Computed values

According to r²SCAN, Zn2Hg2MgTe5 (11-20) in #160 (film thickness 4.5 Å) has a valence band maximum below the vacuum level of 5.59 eV.
At the HISS level, CuIrO4 (110) in #109 (film thickness 8.8 Å) shows a valence band maximum below the vacuum level of 7.65 eV.
According to LDA, SrSO3 (010) in #11 (film thickness 7.9 Å) has a valence band maximum below the vacuum level of 5.90 eV.
At the LDA level, ordered Hg0.5Zn0.5O (11-20) in #166 (film thickness 4.8 Å) shows a valence band maximum below the vacuum level of 5.83 eV.
At the LDA level, a sheet of La2SnI2 in P-3m1 (2 layers) shows a valence band maximum below the vacuum level of 4.74 eV.
According to HSE06, the (100) surface of HfSi2C3 in Imm2 (8.0 Å film) has a valence band maximum below the vacuum level of 4.74 eV.
According to r²SCAN, double perovskite CaHe2ZrF6 (110) (film thickness 12.1 Å) has a valence band maximum below the vacuum level of 9.16 eV.
According to HSE06, the (010) surface of InGa3N2As2 in Cm (5.4 Å film) has a valence band maximum below the vacuum level of 5.32 eV.
According to HSE06, a neutral Sn vacancy (next to 5 S and 1 Se) in a sheet of Sn2PtS5Se (27-atom cell) has a valence band maximum below the vacuum level of 6.68 eV.
According to PBEsol, a two-dimensional (2D) nanosheet of In2Sb4Se4Te5 has a valence band maximum below the vacuum level of 5.14 eV.
According to r²SCAN, a two-dimensional (2D) nanosheet of As2O3 has a valence band maximum below the vacuum level of 6.33 eV.
At the PBEsol level, MnBa2B2O6 (100) in #12 (film thickness 12.5 Å) (remark: not the ground state) shows a valence band maximum below the vacuum level of 2.13 eV.
According to r²SCAN, AlInPAs (100) in #31 (film thickness 10.2 Å) has a valence band maximum below the vacuum level of 5.59 eV.
At the HISS level, Zn4BeS5 (11-20) in #160 (film thickness 5.6 Å) shows a valence band maximum below the vacuum level of 7.17 eV.
At the LDA level, Ag2MgGeS4 (100) in #82 (film thickness 11.3 Å) shows a valence band maximum below the vacuum level of 6.26 eV.
At the vdW-DF2 level, SnGe2Se2Te (100) in #36 (film thickness 8.7 Å) shows a valence band maximum below the vacuum level of 5.05 eV.